DFT results

| Compound | Symmetry | Case | Theory | Computed bandgap [eV] | experimental value |
|---|---|---|---|---|---|
| tetragonal Fe6ScAlN | P4mm | 1:1 superlattice | HSE06 | 0.00 | - |
| tetragonal InSn | P4/nmm | 4:4 superlattice | HSE12s | 0.00 | InSn (phase not stated): band gap = 0 eV (a metal, no gap) |
| monoclinic K2ZrTiO6 | P2/m | 2:2 superlattice | B3PW91 | 3.40 | - |
| half-Heusler YbPtSb | - | - | HSE06 | 0.00 | - |
| Ag2BrI | - | isolated sheet, bilayer, 0° twist, I at the hollow site | HSE06@PBE | 2.27 | - |
| rhombohedral Hf2Fe3As2 | R3m | - | HSE06 | 1.42 | - |
| CaMgSn2O6 | C2/m | 2 + 2 superlattice | DD-RSH-CAM | 5.45 | - |
| tetragonal NiZn3 | I4/mmm | - | HSE06 | 0.00 | - |